crystal & symmetry & system & experiment & functional & remark & result \\
\hline
EuCl2 & Pnma & (010) surface, 4.4 Å film & - & HSE06 & - & largest local spin magnetic moment μ$_{spin}$ 6.931 μ_B \\
MgZn6S7 & R3m & Cl substituting for S (site 7 of 7), 1 in 21 & - & LDA & doubtful: it includes the strain energy of another functional's geometry & substitution energy 1.7 eV \\
Pu2Ir & P31m & Al substituting for Ir (site 2 of 2), 1 in 9 & - & r2SCAN & doubtful: it includes the strain energy of another functional's geometry & substitution energy 1.3 eV \\
MnCo2Ge & Fm-3m & - & saturation moment per atom 1.27 μB (low temperature compared to Tc, SQUID magnetometry) & PBEsol & - & net magnetization 1.3 μ_B/atom \\
RbAgC2 & P4/mmm & (110) surface, 15.8 Å film & - & PET-OMat-S (machine-learned potential) & - & surface energy σ 0.1 J m-2 \\
TiAgAl$_{2}$ & I$\bar{4}$m2 & - & - & LDA & - & mean density of states in a window of roughly ±0.4 eV centred on E$_{F}$ 0.817 states/eV per atom \\
B2 osmium monosilicide & - & - & - & r²SCAN+SOC & - & mean density of states in a window of roughly ±0.4 eV centred on E$_{F}$ 0.126 states/eV per atom \\
Mg$_{6}$CrMnO$_{8}$ & P4/mmm & - & - & r²SCAN+rVV10 & - & mean density of states in a window of roughly ±0.4 eV centred on E$_{F}$ 0.091 states/eV per atom; spin polarization near the Fermi level 20.12 %; largest local spin magnetic moment μ$_{spin}$ 4.313 μ_B \\
Zn2PN3 & Cmc21 & As substituting for P, 1 in 6 & - & GAM & doubtful: it includes the strain energy of another functional's geometry & substitution energy 2.5 eV \\
InGaAsSb & Cm & neutral indium antisite on the gallium site (site 1 of 3), 36-atom supercell, elemental reference states & - & MACE-MPA-0+D3(BJ) (machine-learned potential) & - & formation energy E$_{f}$ 0.2 eV \\
V$_{4}$AuCuC$_{2}$ & P$\bar{6}$m2 & neutral missing vanadium atom (site 2 of 2), 32-atom supercell, elemental reference states & - & MACE-MPA-0 (machine-learned potential) & - & formation energy E$_{f}$ 3.2 eV \\
Ti$_{2}$TaBi (110) surface & P4/mmm & thickness t = 12.3 Å & - & vdW-DF3-opt1 & doubtful: it includes the strain energy of another functional's geometry & surface energy σ 1.4 J m-2 \\